Simulation summary

We ran DFT-PBE on ZrSiO4 (I-4m2) and found that its frequency of the lowest Γ-point optical mode (negative values denote imaginary frequencies) is 103.7 cm-1, its average electronic part of the relative permittivity is 4.103, its long-wavelength refractive index n_∞ averaged over polarisation directions is 2.026 and its birefringence Δn (n_e − n_o) is 0.061. In experiments on ZrSiO4 (phase not stated), the electronic permittivity is 3.8 (from refractive index squared). In experiments on ZrSiO4 (zircon, I41/amd), the refractive index is 1.925 (at 589 nm) and the size of the birefringence is 0.055 (single crystal, visible).